DFT results

## alpha-quartz SiO2 (P3221), interstitial H atom next to a substitutional B impurity at the Si site (H_i–B_Si), charge -1, spin 1/2, about C1 symmetry, nucleus: O with 2 Si at 1.60 to 1.61 Å, 2.38 Å from the atom with the most spin
DD-PBE0 on HSE06 geometries results
remark: this charge is never the stable one
¹⁷O hyperfine coupling (Axx + Ayy + Azz)/3: -25.0 MHz
¹⁷O anisotropic HFCC A_aniso (A∥ = A_iso + 2A_aniso): -3.47 MHz
¹⁷O NQCC: -5.70 MHz
Voronoi spin population of the atom: 0.019 electrons